ZnAl2SnAs4 [I-42m]
functional: vdW-DF3-opt1
calculated minimum direct energy gap: 0.763 eV

zircon-type bismuth orthovanadate, (001) in-plane biaxial strain of +0.8%
functional: r2SCAN meta-GGA
calculated VBM–CBM gap: 2.9 eV

IrNi4Zn5 [P4/mmm]
functional: DFT (PBEsol)
formation enthalpy: -0.2 eV/atom

Ir2ZnAl [P4/mmm]
functional: r2SCAN meta-GGA
bulk resistivity × MFP, c direction: 12.68 10⁻¹⁶ Ω m²

Pd2Ag2Ga [Fmmm]
functional: vdW-DF-cx
DOS within ~0.4 eV of EF: 0.273 states/eV per atom

Li5PS [P4/mmm]
functional: SevenNet-l3i5 (machine-learned potential)
cell volume per atom: 14 Å³/atom

BaSr2As2 [P-3m1]
functional: DFT (PBEsol)
Voigt-Reuss-Hill Poisson ratio ν_VRH: 0.290
longitudinal sound velocity vl (polycrystalline): 3.444 km s⁻¹
shear sound speed (polycrystalline): 1.873 km s⁻¹
Debye temperature (elastic): 189.7 K

TiIrZnAl [F-43m]
functional: r2SCAN+D3(BJ)-ATM
formation enthalpy: -0.7 eV/atom

LaScRhSi2 [I-4m2]
functional: DFT (PBEsol)
cell volume per atom: 19 Å³/atom

Ti5Si [R32]
functional: PET-OMat-S (machine-learned potential)
remark: without LO-TO splitting
highest optical phonon frequency at Γ: 381 cm^-1

CdCo2P2 [I4/mmm]
functional: DFT (PBEsol)
remark: without LO-TO splitting
highest optical phonon frequency at Γ: 480 cm^-1

BaInP [P3m1]
functional: PET-OMat-S (machine-learned potential)
lowest ω_opt(Γ) (< 0 if imaginary): 83.55 cm^-1
κl,avg (300 K): 2.289 W/m·K
lattice thermal conductivity κ⊥ (normal to c) at 300 K: 2.390 W/m·K
c-axis phonon thermal conductivity κph at T = 300 K: 2.086 W/m·K
κl,avg (300 K, no isotope scattering): 2.292 W/m·K

Cs2AgAs [Cmcm]
functional: PET-OMAD-S (machine-learned potential)
cell volume per atom: 35 Å³/atom

InAl3N3As [P3m1]
functional: WC
remark: doubtful: it includes the strain energy of another functional's geometry
formation enthalpy: -0.6 eV/atom

GdAgO2 [R-3m]
functional: SevenNet-0 (machine-learned potential)
formation enthalpy: -2.2 eV/atom

Ni2AuZn3 [P4/mmm]
functional: HISS
cell volume per atom: 13 Å³/atom